A Zn–vacancy defect pair (ZnGa–VGa) in wurtzite gallium mononitride (net magnetization 2 μB (q = 0), 3 μB (q = -1), metastable geometry for q = 0) was studied in DD-r2SCAN (remark: the same atoms are lower as another defect; may be a broken-symmetry spin state; the spin is unsure), where its transition level above valence band (0/-1) equals 1.39 eV and its transition level below conduction band (0/-1) equals 2.30 eV. Within a collision-limit estimate on PBE0-D3(BJ), the gas-phase reaction InMeCl2 → InCl2 + Me (remark: not checked against measurements) is found to have a log10 of an upper bound on the high-pressure rate constant in s⁻¹ (200 °C) of -10.3, a log10 of an upper bound on the high-pressure rate constant in s⁻¹ (300 °C) of -5.4 and a log10 of an upper bound on the high-pressure rate constant in s⁻¹ (400 °C) of -2.0. A surface Mo atom (bonded to 10 Mo, and to O, W and Cl of the adsorbate; level with the adsorbate-free surface's top heavy atom; one of 2 alike) beside intact adsorbed WOCl4 on clean (110) surface of molybdenum (areal coverage of 0.89 per square nanometer) was studied in RPBE ΔSCF on r2SCAN+rVV10 geometries (remark: its lab check passed, but had no case like this; partly dissociated, with a bond stretched by over 18%; at best metastable, as a reacted form is lower), where its core-level Mo 3d5/2 binding energy (from the Fermi level, calibrated to one measured line) equals 227.84 eV and its core-level Mo 3d5/2 binding-energy shift (relative to the substrate's own line) equals -0.06 eV. Within B3LYP-D4/C-PCM, the aqueous cleavage of the Si-C bond of Si(OSiH3)2(OH)-CH3 (a cluster model of a low-k organosilicate) by OH⁻ with N(CH3)4⁺ (3 further explicit waters, etchant at 1 mol/L, its parts already together, associative path) (remark: this method missed its lab check; B3LYP-D4 and ωB97M-V disagree, so the saddle may be misplaced) is found to have a Gibbs energy rise at 25 °C (between the two points that set ωB97M-V's barrier) of 175.0 kJ/mol.